Computed values

Crystal & Case & Method & Remark & Result \\
\hline
the gas-phase dissociative ionization e⁻ + PtMe(cod) → PtMe⁺ + cod + 2 e⁻ & cod: 1,5-cyclooctadiene & r2SCAN-D4//ωB97X-D3(BJ) & not checked against measurements; lacks the spin-orbit correction & thermochemical threshold E$_{th}$(0 K) 11.58 eV \\
F⁻ + TaH$_2$F$_2$⁺ ion-pair channel of gas-phase TaH$_2$F$_3$ under electron impact & - & r2SCAN-D4//ωB97X-D3(BJ) & not checked against measurements & thermochemical threshold E$_{th}$(0 K) 10.64 eV \\
loss of one H atom from adsorbed CH$_3$CHCH$_2$ to the surface, forming CH$_3$CCH$_2$* and H*, on Si-terminated WSi$_2$(112) in the tetragonal phase & - & optB88-vdW//rev-vdW-DF2 & not checked against measurements & Δ$_r$E for separately adsorbed species -0.02 eV \\
amorphous In-Ga-Zn oxide (In:Ga:Zn = 2:1:1) & O atom (neighbours Ga at 1.80 Å (which has 4 O), In at 2.05 Å (6 O), In at 2.16 Å (6 O); 2.2 Å from the defect) at an O vacancy (charge +2; the missing O was bonded to 1 In and 2 Ga; nearest metals Ga at 2.3 Å, In at 2.5 Å, Ga at 2.6 Å, In at 3.1 Å and In at 3.6 Å) & HSE06 ΔSCF on r2SCAN geometries & not checked against measurements; a learned potential made the glass; without the cell's charged background, about 0.2 eV higher per unit of positive charge & O 1s core-level binding energy shift relative to the O average in the defect-free film -0.17 eV \\